DFT results

phonons alone in PBEsol, at 300 K run on C15 CaPd2 (space group Fd-3m) finished: 300 K mean free path of conduction electrons = 8.2 nm
phonons alone in PBEsol, at 300 K run on Hf2CAs (space group P6_3/mmc) finished: 300 K mean free path of conduction electrons = 3.6 nm
phonons alone in PBEsol, at 300 K run on Ca2Pt2Al (space group Immm) finished: 300 K mean free path of conduction electrons = 12.5 nm
phonons alone in PBEsol, at 300 K run on B2 RuAl (space group Pm-3m) finished: 300 K mean free path of conduction electrons = 8.9 nm
phonons alone in PBEsol, at 300 K run on Ba2AcN2 (space group P-3m1) finished: 300 K mean free path of conduction electrons = 3.7 nm
phonons alone in PBEsol, at 300 K run on SrIn2 (space group P6_3/mmc) finished: 300 K mean free path of conduction electrons = 22.7 nm
phonons alone in PBEsol, at 300 K run on Ni2BeSi2 (space group P-3m1) finished: 300 K mean free path of conduction electrons = 20.1 nm
phonons alone in PBEsol, at 300 K run on Li2PtF (space group R-3m) finished: 300 K mean free path of conduction electrons = 22.8 nm
phonons alone in PBEsol, at 300 K run on B2 ThSe finished: 300 K mean free path of conduction electrons = 32.8 nm
phonons alone in r²SCAN, at 300 K run on Li3Al2 (space group R-3m) finished: 300 K mean free path of conduction electrons = 16.6 nm
phonons alone in PBEsol, at 300 K run on Cu7Sb (space group P4/mmm) finished: 300 K mean free path of conduction electrons = 15.8 nm
phonons alone in PBEsol, at 300 K run on HfCuGeAs (space group P4/nmm) finished: 300 K mean free path of conduction electrons = 23.2 nm
phonons alone in PBEsol, at 300 K run on RhIr3Al4 (space group P4/mmm) finished: 300 K mean free path of conduction electrons = 70.9 nm
phonons alone in r²SCAN, at 300 K run on Zr3C (space group P6_3/mmc) finished: 300 K mean free path of conduction electrons = 6.9 nm
phonons alone in PBEsol, at 300 K run on LuScIr2 (space group Fm-3m) finished: 300 K mean free path of conduction electrons = 60.6 nm
phonons alone in PBEsol, at 300 K run on Cs3Ga8Sn (space group I-4m2) finished: 300 K mean free path of conduction electrons = 2.7 nm
phonons alone in PBEsol, at 300 K run on Zr2NH2 (space group P-3m1) finished: 300 K mean free path of conduction electrons = 6.6 nm
phonons alone in PBEsol, at 300 K run on CaTc2Si2 (space group I4/mmm) finished: 300 K mean free path of conduction electrons = 2.2 nm
phonons alone in PBEsol, at 300 K run on B2 PdAl (space group Pm-3m) finished: 300 K mean free path of conduction electrons = 13.5 nm
phonons alone in r²SCAN, at 300 K run on Ti4RhPd (space group Cmmm) finished: 300 K mean free path of conduction electrons = 7.0 nm
phonons alone in PBEsol, at 300 K run on NiIrZn2 (space group Fm-3m) finished: 300 K mean free path of conduction electrons = 29.8 nm
phonons alone in PBEsol, at 300 K run on CaMgH (space group P4/nmm) finished: 300 K mean free path of conduction electrons = 9.5 nm
phonons alone in PBEsol, at 300 K run on Hf2Se (space group P6_3/mmc) finished: 300 K mean free path of conduction electrons = 5.2 nm
phonons alone in PBEsol, at 300 K run on Ni3In2Sb (space group P-6m2) finished: 300 K mean free path of conduction electrons = 16.5 nm